Formula; System; Method; Remark; Result
BSG (Si30B8O72, B:Si = 4:15); reaction B-O + HF → B-F + H-O of one molecule with one B-O bond, after reaction at one typical site with bond length 1.36 Å, attacked B bound to 3 O, leaving O bound to 1 B and 1 Si with a bond angle of 125°; r²SCAN+rVV10; "the glass is a bond-switching model; the attacked bond doesn't fully break"; "atoms-in-molecules (AIM) charge on the B undergoing attack 2.46 e; Bader charge on the leaving O atom -1.49 e; QTAIM charge of the molecule's F atom -0.86 e; transferred-H Bader charge 0.68 e"
B/P co-doped amorphous silica (3 B and 2 P per 14 Si, Si28B6P4O75 supercell); reaction B-O + HF → B-F + H-O of one molecule with one B-O bond, after reaction at one typical site with bond length 1.36 Å, attacked B bound to 3 O, leaving O bound to 1 B and 1 Si with a bond angle of 124°; r²SCAN+rVV10; "the glass is a bond-switching model; the attacked bond doesn't fully break"; "atoms-in-molecules (AIM) charge on the B undergoing attack 2.46 e; Bader charge on the leaving O atom -1.48 e; QTAIM charge of the molecule's F atom -0.86 e; transferred-H Bader charge 0.68 e"
SiBCN (amorphous, 8 at% H, model formula Si28B24N54C8H10); reaction B-N + NH3 → B-NH2 + H-N of one molecule with one B-N bond, at one 1.45 Å bond picked as typical, with the attacked B bonded to 2 N and 1 C, and the leaving N to 1 B and 2 Si at angles of 104° and 116° to the bond, in the product; r²SCAN+rVV10; "the glass is a bond-switching model; other bonds change too; the attacked bond doesn't fully break"; "atoms-in-molecules (AIM) charge on the B undergoing attack 2.08 e; Bader charge on the leaving N atom -2.01 e; QTAIM charge of the molecule's N atom -1.62 e; transferred-H Bader charge 0.45 e"
amorphous sp²-bonded BN; reaction B-N + HF → B-F + H-N of one molecule with one B-N bond, at one 1.46 Å bond picked as typical, with the attacked B bonded to 3 N, and the leaving N to 3 B at angles of 121° and 129° to the bond, before the molecule comes; r²SCAN+rVV10; the glass is a bond-switching model; "atoms-in-molecules (AIM) charge on the B undergoing attack 2.26 e; Bader charge on the leaving N atom -2.27 e"